Calculated properties

crystal & symmetry & case & functional & remark & result \\
\hline
cubic aluminum phosphide & - & Br$_{\mathrm{P}}$ defect & r2SCAN & - & Bader charge of the Br atom in charge state +2 -0.89 e; Bader charge of the Br atom in charge state +1 -0.92 e; Bader charge of the Br atom in charge state 0 -0.89 e \\
gas-phase ligand-exchange reaction SiH(CH$_{3}$)$_{3}$ + SiH$_{4}$ → SiH$_{2}$(CH$_{3}$)$_{2}$ + SiH$_{3}$CH$_{3}$ & - & - & CCSD(T)//ωB97X-D3(BJ) & not checked against measurements & H(products) − H(reactants) at 298 K 4.8 kJ mol⁻¹ \\
aqueous [Y(HSO4)(H2O)8]²⁺ & - & tricapped trigonal prismatic, singlet, ligand bound by 1 sulfuryl O, protonated at sulfuryl O; ligand, in any protonation state: sulfate & ωB97M-V/SMD//B3LYP-D4 with no outer waters & - & IAO charge on Y 1.45 e; intrinsic atomic orbital charge on the hydrogen sulfate ligand -0.8 e; ⟨q$_{IAO}$⟩ of the H₂O ligands 0.17 e; IAO partial charge of the most positively charged hydrogen atom 0.437 e \\
the aqueous equilibrium [Fe(C2H4NO2)(H2O)4]⁺ ⇌ [Fe(C2H4NO2)(OH)(H2O)3] + H⁺ & - & ligand, in any protonation state: glycinate & ωB97M-V/SMD//B3LYP-D4 with no outer waters and a literature proton hydration energy & this method missed its lab check; the method's mean absolute error on like measurements is 4.1 log units & pKa value at 25 °C 8.9; standard Gibbs free energy change for the reaction at 25 °C 51.0 kJ mol⁻¹ \\
TiN(001)/m-ZrO$_{2}$(010)/TiN(001) stack with 5.5 extra O atoms per nm² & - & N atom (bonded to 1 C at 1.32 Å and 5 Ti at 2.26 to 2.46 Å; bonded to the added C; in the electrode's outer plane) at interstitial C (1.3 Å outside the electrode's outer plane) in a stack & PBEsol ΔSCF on r2SCAN geometries & atoms' shifts narrowly missed their lab check; one small model of the interface & N 1s core-level shift relative to the same atom in the defect-free structure 1.60 eV; N 1s binding-energy shift excluding final-state screening, vs. the same atom with no defect 0.91 eV; N 1s chemical shift due to final-state effects, relative to the same atom in the defect-free system 0.69 eV \\
Si₂Ge-back-bonded Ge dangling bond near the interface of SiO$_{2}$ with strain-free Si$_{0.5}$Ge$_{0.5}$(001) & - & 0.5 Å into the Si0.5Ge0.5 from interface 2, total charge 0, reaction: Ge• + NH3 → Ge-NH2 + H & RPBE + transition-state theory with a kT/h prefactor & one path at one site in one model; the bonds that change differ from those named; the released atom ends up bonded, not free; not checked against measurements & log10(k$_{rev}$/s⁻¹) with zero-point energy correction at 125 °C 10.5; log10(k$_{rev}$/s⁻¹) with zero-point energy correction at 400 °C 11.7 \\
hexagonal La2O3 & P-3m1 & Y on La's site next to a vacancy of O, charge -1, spin 1/2, on the O site with 6 La at a mean 2.73 Å, about C1 symmetry, nucleus: Y with 6 O at 2.22 to 3.05 Å, part of the defect, 5.19 Å from the atom with the most spin & DD-PBE0 on HSE06 geometries & this charge is never the stable one; the defect's images may have set the spin's place; the isotropic part lacks core polarization & ⁸⁹Y Fermi contact coupling a$_{iso}$ -1.89 MHz; A$_{dip}$(⁸⁹Y) (A∥ = A$_{iso}$ + 2A_dip) -1.02 MHz \\
gaseous BCl2(NiPr2) & - & name: dichloro(diisopropylamino)borane & B2GP-PLYP-D3(BJ)//ωB97X-D3(BJ) & - & vertical ionization potential 9.19 eV \\
α-gallium oxide & R$\bar{3}$c, no. 167 & Pt$_{\mathrm{i}}$ defect & DD-RSH-CAM & a lower state may be missing; spin-orbit coupling matters here, and is left out; less sure for a partly filled d or f shell; the host's gap may be too wide; this method missed its lab check & charge-state transition level (0/+2) referenced to the VBM 4.28 eV; charge-state transition level (0/+2) under the CBM 1.62 eV \\
cubic yttrium oxide & - & Zn$_{\mathrm{i}}$ migration, path: the lowest for long-range travel, charge +2 & r2SCAN & not checked against measurements & ΔP$_{min}$, lowest principal value of the transition-state elastic dipole tensor less the orientational average of the ground-state one (P > 0 for expansion) -9.9 eV; intermediate principal component of the activation elastic dipole, saddle point minus orientation-averaged ground state (positive if it expands the crystal) -0.5 eV; maximum eigenvalue of the elastic dipole difference P$_{saddle}$ − ⟨P$_{gs}$⟩, with ⟨ ⟩ the average over orientations (positive = expansive) 1.3 eV \\
single-layer α-In$_{2}$Se$_{3}$-structured GaInSe$_{3}$ with atomic planes Se/Ga/Se/In/Se from the bottom up & - & whole-cell coherent switching with frozen lattice, polar form: 4-fold metal down & PBEsol & not checked against measurements & energy barrier to reverse the polar form 377.42 meV per 5-atom cell; back-switching barrier from the reversed form 24.87 meV per 5-atom cell \\
magnesium oxide (MgO) & - & Pt$_{\mathrm{Mg}}$ defect, charge 0, spin 1, about Oh symmetry, nucleus: Pt with 6 O at 2.23 Å, part of the defect and with the most spin & PBEsol on HSE06 geometries & - & ∫(ρ↑ − ρ↓) dV over the atom's Voronoi cell 1.241 electrons \\
amorphous In-Zn oxide (In:Zn = 1:5) & - & Zn atom (bonded to 4 O; 3.69 Å from the defect) at an O vacancy holding one H (charge +1; as H on metal; the missing O was bonded to 1 In and 3 Zn; nearest metals Zn at 2.0 Å, Zn at 2.2 Å, In at 2.6 Å, Zn at 2.7 Å and Zn at 3.2 Å) & r2SCAN & not checked against measurements; a learned potential made the glass; without the cell's charged background, about 0.2 eV higher per unit of positive charge; with the core hole its sign may differ & initial-state zinc 1s core-electron binding energy minus its mean value in the film without defects -0.30 eV; initial-state zinc 1s core-electron binding energy minus that of the same atom without the defect -0.05 eV \\
4H-SiC & P63mc & Rh on Si's site, 4H polytype, charge 0, spin 1/2, on the hexagonal site of Si, about Cs symmetry, nucleus: Rh with 4 C at 1.98 to 2.06 Å, part of the defect and with the most spin & PBEsol on HSE06 geometries & transition-metal guests' couplings missed their lab check; the orbital term is left out, and may be large & isotropic ¹⁰³Rh hyperfine coupling a 8.51 MHz; anisotropic ¹⁰³Rh hyperfine constant b (A∥ = a + 2b) -20.2 MHz \\
GeSe in the amorphous state & - & reaction Ge-Se + CH3OH → Ge-OCH3 + H-Se of one molecule with one Ge-Se bond, one typical 2.42 Å bond, attacked Ge coordination: 3 Se + 1 Ge, leaving Se coordination: 2 Ge, angle at leaving Se: 93° & rev-vdW-DF2 on r2SCAN+rVV10 geometries & the same calculation in r2SCAN+rVV10 missed its lab check on reaction energies; a learned potential made the glass; other bonds change too & E(product) − E(empty glass) − E(free molecule) 1.64 eV \\
(10$\bar{1}$0) surface of fluorinated wurtzite-type ZnO, 11.9 F atoms/nm² & - & ligand transfer F* + CF3COOH → CF3COO* + HF, which hands CF3COO to a top Zn atom (originally bonded to 4 F and 1 O), 1.34 nm² supercell & r2SCAN+rVV10 & this method missed its lab check on barriers; a lower path may exist; the barrier may be largely the molecule's release from another site; the saddle may be that of another motion; the surface is metastable, as it has a lower form & forward activation barrier starting from the adsorbed reactant 0.63 eV; transition-state energy relative to the separated reactants -0.46 eV; reverse reaction barrier with the products still adsorbed 0.19 eV \\
alpha-Al2O3 & R-3c & Mg on Al's site next to interstitial Cu, charge 0, atom: O with 3 Al at 1.84 to 1.95 Å, 1 Cu at 2.08 Å and 1 Mg at 2.09 Å, 2.1 Å from the defect & r2SCAN ΔSCF & such values missed their lab check & O 1s core-level shift relative to the perfect crystal -0.29 eV; O 1s BE shift due to initial-state effects, relative to the perfect lattice -0.04 eV; ΔE$_{B}$(O 1s) due to final-state effects (vs. the pristine host) -0.25 eV \\
splitting of the Si–N linkage of Si(NH$_{2}$)$_{2}$(OH)-NH$_{2}$ (a molecular model of silicon nitride) by a pair of HF molecules in aqueous media & - & 3 additional explicit solvent waters, etchant standard state 1 mol/L, etchant pieces together from the start, second alternative route, associative & DLPNO-CCSD(T)/CBS//B3LYP-D4 plus ωB97M-V/SMD solvation & this method missed its lab check; ωB97M-V's Si-N barriers are far below those from measured etch rates & Gibbs energy of activation at 25 °C taken as the largest increase from the reactants or any preceding minimum 51.9 kJ mol⁻¹ \\
gas-phase ligand-exchange reaction ZrHF$_{3}$ + AlH$_{3}$ → ZrH$_{2}$F$_{2}$ + AlH$_{2}$F & - & - & PBE0-D3(BJ)//ωB97X-D3(BJ) & not checked against measurements & H(products) − H(reactants) at 298 K 47.1 kJ mol⁻¹ \\
niobium carbide (NbC) & Fm$\bar{3}$m, no. 225 & vacancy-assisted magnesium migration, substitutional on the Nb site, paired with V_Nb & optB86b-vdW on r2SCAN geometries & not checked against measurements & solute–vacancy binding enthalpy at 0 K (positive when the pair is bound) -0.09 eV \\
a-InGaZnO (In:Ga:Zn = 1:4:1) & - & Ga atom (bonded to 5 O at 1.86 to 2.06 Å), defect-free, melt-quenched sample 4 & r2SCAN with semicore states & such values missed their lab check; a learned potential made the glass & nuclear quadrupole coupling constant C_Q of ⁷¹Ga -13.3 MHz \\
perovskite CaTiO3 with 2 Na for Ca and 2 Nb for Ti in 8 formula units & - & one quasi-random cell, stress-free & HSE06 on r2SCAN+rVV10 geometries & not checked against measurements; the perovskite cell's tilts and polarity may come from its cation order & ΔE$_{f}$ w.r.t. 0.75 CaTiO$_{3}$ + 0.25 NaNbO$_{3}$ (both perovskite) 30.0 meV per formula unit \\
V_O + H near the interface of amorphous SiO$_{2}$ on beta-Ga$_{2}$O$_{3}$($\bar{2}$01) & - & β-Ga$_{2}$O$_{3}$, 1.0 Å from interface 1 & HISS & one site in one model; a metastable level in HSE06; the passivant doesn't stay bonded at the defect; its depth differs with its charge; the same calculation in HSE06 missed its lab check & Fermi-level position of the +2/+1 charge-state crossover above the β-Ga$_{2}$O$_{3}$ VBM 1.63 eV \\
indium zinc oxide (amorphous, 1 In per 1 Zn) & - & O atom (bonded to 2 In and 2 Zn; 3.11 Å from the defect) at an O vacancy holding one H (charge +1; as H on metal; the missing O was bonded to 1 In and 2 Zn; nearest metals Zn at 1.7 Å, Zn at 1.9 Å, In at 2.2 Å, Zn at 3.3 Å and Zn at 3.5 Å) & LAK on r2SCAN geometries & such values missed their lab check; a learned potential made the glass & ¹⁷O quadrupole coupling constant (C_Q) 1.28 MHz \\
reaction Co(iPr-dad)2(g) + SiH4(g) → CoSi(s) + iPr-dad(g) + CH3CH(CH3)NCCHNC(CH3)CH3(g) + 3 H2(g) & - & iPr-dad: 1,4-diisopropyl-1,4-diazabutadiene & ωB97M(2) with measured sublimation enthalpies and rev-vdW-DF2's formation energy of the solid & the same calculation in ωB97M-V missed its lab check & ΔH_298K for the reaction 0.87 eV \\
a 5-atom Ru cluster on α-cristobalite SiO2(101) with 2.4 OSiMe3 and 2.4 OH per nm² & - & - & r2SCAN+rVV10 & this method missed its lab check; reactions weren't searched for, so a lower one may exist & energy of the surface-bond-breaking configuration relative to the lowest-energy intact configuration -1.27 eV \\
InSb (F-43m) with Sn on 6.25% of the In sites (9.0×10²⁰ cm⁻³) & - & periodic array of neutral dopants, at the undoped r2SCAN+rVV10 lattice, no spin-orbit coupling & HSE06 on r2SCAN geometries & not checked against measurements & ΔE$_{VBM}$ (doped minus undoped, host cores aligned) -0.067 eV; band-unfolding weight of the VBM state 99 %; Sn contribution to the valence band maximum 1.0 %; change in CBM energy due to doping, with the host atom cores as reference -0.207 eV; CBM spectral weight 95 %; Sn contribution to the conduction band minimum 4.7 % \\
silver (Ag) & Fm$\bar{3}$m, no. 225 & 1/2⟨110⟩ edge dislocation with an H interstitial, slip vector 1/2⟨110⟩ on (111), line sense along ⟨112⟩, one defect per 9.9 Å of dislocation length & PBEsol & - & shortest interatomic distance to H in the bulk crystal 2.06 Å; Löwdin charge of H in the bulk -0.32 e \\
arsenic dangling bond with two Ga neighbours and one Al neighbour plus an added F atom, near an Al$_{2}$O$_{3}$/GaAs(001) (As-terminated) interface & - & in GaAs, 1.0 Å from the lower As-terminated GaAs(001)/Al$_{2}$O$_{3}$ interface (no. 2) & HSE06 & one site in one model; the site was built around H, so may be tight; a lower structure may be missing; the passivant doesn't stay bonded at the defect; includes a wider rearrangement of the stack; the defect moves or rebonds away from this site; not checked against measurements & F binding energy, interstitial reference 8.9 Å into the GaAs (positive = bound), E$_{F}$ at the GaAs midgap 1.30 eV \\
Ru(chd)(CO)3 adsorbed on Al-terminated RuAl(100) precovered with 16.1 H per nm² & - & 1.61 nm² cell, chd: 1,3-cyclohexadiene & r2SCAN+rVV10//rev-vdW-DF2 & the same calculation in rev-vdW-DF2 missed its lab check on clean surfaces & adsorption energy, with more negative values meaning stronger binding -2.13 eV; adsorption energy relative to that on the clean surface (positive = destabilized) -0.96 eV \\
bare Cu(100) surface & - & surface Cu atom (bonded to H and 8 Cu; level with the adsorbate-free surface's top heavy atom) beside reacted SiH3(NiPr2) (split into C6H16NSi (on Cu) and H (on Cu)), surface coverage 0.99 nm⁻² & PBEsol ΔSCF on r2SCAN+rVV10 geometries & its lab check passed, but had no case like this; other products may be lower & Cu 2p3/2 core-level binding energy relative to E$_{F}$ (calibrated against one experimental peak) 932.70 eV; copper 2p3/2 core-electron binding energy shift (ΔCEBE) from the same level in the substrate -0.11 eV \\
bare Ta(110) & - & surface Ta atom (bonded to H and 10 Ta; level with the adsorbate-free surface's top heavy atom) beside the adsorbed product of the step Hf(NMe2)4 → Hf(NMe2)3* + NMe2*, coverage 0.81 per nm² & PBEsol ΔSCF on r2SCAN+rVV10 geometries & its lab check passed, but had no case like this; the product may have lower forms & Ta 4f7/2 core-level binding energy relative to E$_{F}$ (calibrated against one experimental peak) 21.90 eV; tantalum 4f7/2 core-electron binding energy shift (ΔCEBE) from the same level in the substrate 0.33 eV \\